According to r2SCAN, a Zn atom (bonded to 4 O at 1.92 to 2.04 Å) in InGaZnO4 quenched into the amorphous state at 270 K ps⁻¹ (quenched sample no. 6, free of defects) (remark: such values missed their lab check; a learned potential made the glass) has a quadrupole coupling C_Q of ⁶⁷Zn of 29.5 MHz and a field-gradient asymmetry η of 0.18.
At the LAK on r²SCAN geometries level, a Zn atom (bonded to 4 O; 3.88 Å from the defect) at interstitial H (charge -1; as a hydroxyl; nearest metals In at 2.4 Å, Zn at 2.5 Å, In at 2.6 Å, Zn at 2.6 Å and Ga at 3.5 Å) in In-Ga-Zn oxide (amorphous, 1:1:4 metal atomic ratio) (remark: such values missed their lab check; a learned potential made the glass; it may ionize in a larger cell; metals trap two of the electrons, and in HSE06 such forms are almost never as stable as charge +1) shows a quadrupole coupling C_Q of ⁶⁷Zn of 17.2 MHz.
At the HSE06 on r²SCAN geometries level, a Zn atom (bonded to 5 O; 3.84 Å from the defect) at an O vacancy holding two H (charge +2; as one H on metal and a hydroxyl; the missing O was bonded to 1 In and 3 Zn; nearest metals Zn at 1.9 Å, Zn at 2.2 Å, In at 2.3 Å, Zn at 2.8 Å and Zn at 3.1 Å) in amorphous In-Zn oxide (In:Zn = 1:5) (remark: such values missed their lab check; a learned potential made the glass) shows a quadrupole coupling C_Q of ⁶⁷Zn of 23.6 MHz.
According to r2SCAN, a Zn atom (bonded to 5 O; 2.87 Å from the defect) at interstitial H (charge +1; as a hydroxyl; nearest metals Zn at 2.3 Å, Ga at 2.4 Å, Ga at 2.7 Å, Zn at 2.9 Å and Zn at 3.1 Å) in amorphous In-Ga-Zn oxide (In:Ga:Zn = 1:1:2) (remark: such values missed their lab check; a learned potential made the glass; includes a lasting rearrangement of the glass) has a quadrupole coupling C_Q of ⁶⁷Zn of 32.5 MHz and a field-gradient asymmetry η of 0.11.
According to r2SCAN, a Zn atom (bonded to 4 O at 1.92 to 2.15 Å) in In-Ga-Zn oxide (amorphous, 1:3:2 metal atomic ratio) (quenched sample no. 1, free of defects) (remark: such values missed their lab check; a learned potential made the glass) has a quadrupole coupling C_Q of ⁶⁷Zn of 22.1 MHz and a field-gradient asymmetry η of 0.33.
According to LAK on r²SCAN geometries, a Zn atom (bonded to 4 O; to 5 O without the defect; 2.12 Å from the defect) at interstitial H (charge -1; as a hydroxyl; nearest metals Zn at 2.1 Å, In at 2.4 Å, Zn at 2.5 Å, Zn at 2.6 Å and Zn at 2.9 Å) in In-Ga-Zn oxide (amorphous, 5:1:6 metal atomic ratio) (remark: such values missed their lab check; a learned potential made the glass; the structure isn't a minimum in HSE06; it may ionize in a larger cell; metals trap two of the electrons, and in HSE06 such forms are almost never as stable as charge +1; includes a lasting rearrangement of the glass) has a quadrupole coupling C_Q of ⁶⁷Zn of -26.5 MHz.
According to r2SCAN, a Zn atom (neighbours O at 1.93, 1.98 and 2.00 Å; H at 1.69 Å; nearest metal Zn at 2.79 Å; 1.69 Å from the defect) at an O vacancy holding two H (charge +2; as one H on metal and a hydroxyl; the missing O was bonded to 1 In and 3 Zn; nearest metals Zn at 1.9 Å, Zn at 1.9 Å, In at 2.4 Å, Zn at 2.5 Å and Zn at 3.0 Å) in non-crystalline In-Zn oxide of metal composition In:Zn = 1:3 (remark: such values missed their lab check; a learned potential made the glass; the sign means little, as η is near 1) has a quadrupole coupling C_Q of ⁶⁷Zn of -10.8 MHz and a field-gradient asymmetry η of 0.97.
At the LAK on r²SCAN geometries level, a Zn atom (bonded to 4 O; 3.51 Å from the defect) at an O vacancy (charge 0; the missing O was bonded to 2 In and 2 Zn; nearest metals Zn at 1.7 Å, In at 1.8 Å, In at 2.1 Å, Zn at 2.9 Å and Zn at 3.5 Å) in non-crystalline In-Zn oxide of metal composition In:Zn = 1:2 (remark: such values missed their lab check; a learned potential made the glass; it may ionize in a larger cell) shows a quadrupole coupling C_Q of ⁶⁷Zn of -12.8 MHz.
According to r2SCAN, a Zn atom (bonded to 4 O at 1.93 to 2.12 Å) in In-Ga-Zn oxide (amorphous, 3:1:2 metal atomic ratio) (quenched sample no. 5, free of defects) (remark: such values missed their lab check; a learned potential made the glass) has a quadrupole coupling C_Q of ⁶⁷Zn of -21.8 MHz and a field-gradient asymmetry η of 0.80.
At the HSE06 on r²SCAN geometries level, a Zn atom (bonded to 4 O; 2.00 Å from the defect) at an O vacancy (charge 0; the missing O was bonded to 2 In and 1 Zn; nearest metals In at 1.7 Å, Zn at 2.0 Å, In at 2.2 Å, In at 3.1 Å and Zn at 3.8 Å) in non-crystalline In-Zn oxide of metal composition In:Zn = 1:1 (remark: such values missed their lab check; a learned potential made the glass) shows a quadrupole coupling C_Q of ⁶⁷Zn of -24.2 MHz.
According to r2SCAN, a Zn atom (bonded to 5 O at 1.94 to 2.13 Å) in In-Ga-Zn oxide (amorphous, 1:2:1 metal atomic ratio) (quenched sample no. 2, free of defects) (remark: such values missed their lab check; a learned potential made the glass) has a quadrupole coupling C_Q of ⁶⁷Zn of 22.4 MHz and a field-gradient asymmetry η of 0.54.